DFT results

[transition-state theory on RPBE with r2SCAN+rVV10's prefactor] isolated Al adatom at a close-packed step edge of Ag(100) (remark: the same calculation in r2SCAN+rVV10 missed its lab check on barriers; the prefactor is assumed, and may be tenfold off; only a scale, as the barrier is under 3 kT): step-down rate per path via exchange with a step-edge atom at 400 °C = 5.6e+11 s⁻¹
[transition-state theory on PBEsol] a single Fe adatom at a close-packed step of Ta(110) (remark: the same calculation in r2SCAN+rVV10 missed its lab check on barriers; the prefactor is assumed, and may be tenfold off): step-down rate per path via exchange with a step-edge atom at 25 °C = 11000 s⁻¹, step-down rate per path via exchange with a step-edge atom at 100 °C = 530000 s⁻¹, step-down rate per path via exchange with a step-edge atom at 250 °C = 4.4e+07 s⁻¹, step-down rate per path via exchange with a step-edge atom at 400 °C = 5.1e+08 s⁻¹
[transition-state theory on RPBE with PBEsol's prefactor] a single Rh adatom at a B step (with a triangular microfacet) of Pd(111) (remark: the same calculation in r2SCAN+rVV10 missed its lab check on barriers; the adatom is metastable, as it's lower once it enters or rearranges the surface; the slab's magnetism may be an artefact; the prefactor is assumed, and may be tenfold off): step-down rate per path via exchange with a step-edge atom at 25 °C = 1e+11 s⁻¹